Computed values

hexagonal La3NiInS7 (lanthanum nickel indium sulfide) (space group P6_3), (11-21) surface / r²SCAN (remark: may be polar) / surface energy per unit area: 0.7 J/m^2
hexagonal W-Ru compound WRu7 (space group P-6m2), (10-12) surface / r²SCAN / surface energy per unit area: 3.2 J/m^2
orthorhombic Sr2LaMoO5N (space group Cmc2_1), (221) surface / r²SCAN / surface energy per unit area: 0.7 J/m^2
hexagonal CaAs2O6 (space group P6_3/mcm), (11-24) surface / r²SCAN / surface energy per unit area: 0.9 J/m^2
triclinic Sr8CrSn7O24 (strontium chromium tin oxide) (space group P-1), (01-1) surface / r²SCAN / surface energy per unit area: 1.4 J/m^2
cubic Co21Ga2B6 (cobalt gallium boride) (space group Fm-3m), (110) surface / r²SCAN / surface energy per unit area: 2.5 J/m^2
tetragonal Ag2MgGeTe4 (space group I-42m), (101) surface / r2SCAN+rVV10 / surface energy per unit area: 0.4 J/m^2
WMo3N4 (space group Cmc21), (021) surface / r²SCAN / surface energy per unit area: 2.4 J/m^2
cubic CdSc2Se4 (cadmium scandium selenide) (space group Fd-3m), (100) surface / r²SCAN (remark: may be polar) / surface energy per unit area: 0.6 J/m^2
Heusler Pd2TiAl (space group Fm-3m), (331) surface / r²SCAN / surface energy per unit area: 1.8 J/m^2
cubic MnCoNiGe (manganese cobalt nickel germanide) (space group F-43m), (111) surface / r²SCAN / surface energy per unit area: 2.1 J/m^2
tetragonal Sr3Sn4Se (strontium tin selenide) (space group I4/mcm), (310) surface / r2SCAN+rVV10 / surface energy per unit area: 0.7 J/m^2